Calculated properties

With ωB97M-V//r2SCAN+rVV10, we obtain for MoO2Cl2 adsorbed on a full inhibitor layer of butylphosphonic acid (bound by BuPO3H2 + OH* → PC4H10O3* + H2O; 3.4 per nm²) on amorphous SiO2 with 4.1 OH per nm² (1.45 nm² cell) (remark: not checked against measurements; includes a rearrangement of the surface; one patch of a glass that a learned potential made; the slab has a lower form) a molecular adsorption energy, E(surface + molecule) − E(surface) − E(molecule) of -0.94 eV.
Calculations on H2 adsorbed on a full inhibitor layer of bis(dimethylamino)dimethylsilane (bound by SiMe2(NMe2)2 → SiC4H12N* + C2H6N*; 1.3 per nm²) on bare tungsten(110) (A = 1.48 nm² per cell) with r2SCAN+rVV10 (remark: this method missed its lab check on layers' densities and losses) yield a molecular adsorption energy, E(surface + molecule) − E(surface) − E(molecule) of -0.05 eV.
With optB88-vdW//r2SCAN+rVV10, we obtain for (cyclopentadienyl)tris(dimethylamido)hafnium adsorbed on a full inhibitor layer of acetic acid (bound by AcOH + NH2* → C2H3O2* + NH3; 4.3 per nm²) on amorphous Si3N4 with 4.3×10¹⁴ cm⁻² NH2 and 4.3×10¹⁴ cm⁻² NH (A = 1.16 nm² per cell) (remark: not checked against measurements; one patch of a glass that a learned potential made; the slab has a lower form) a molecular adsorption energy, E(surface + molecule) − E(surface) − E(molecule) of -1.14 eV.